Computed values

An O atom (bonded to 1 In, 1 Ga and 1 Zn; 3.58 Å from the defect) at interstitial H (charge +1; as a hydroxyl; nearest metals Zn at 2.5 Å, Zn at 2.5 Å, In at 2.6 Å, In at 2.8 Å and In at 3.1 Å) in non-crystalline InGaZnO4 was studied in r²SCAN (remark: not checked against measurements; a learned potential made the glass; includes a lasting rearrangement of the glass; without the cell's charged background, about 0.2 eV higher per unit of positive charge; with the core hole its sign may differ), where its O 1s BE shift (initial state only) vs. mean O BE of the defect-free film equals -0.06 eV and its initial-state O 1s core-level binding energy shift relative to the same atom in the defect-free structure equals 0.05 eV.